compound  symmetry  theory  result
monoclinic La₅Os₂O₁₂  C2/m  HSE06  calculated direct band gap 1.26 eV
orthorhombic Sc₂ZnIn₃  Fmmm  r2SCAN  optical dielectric constant (real part, 633 nm) 0.46; optical dielectric constant (imaginary part, 633 nm) 23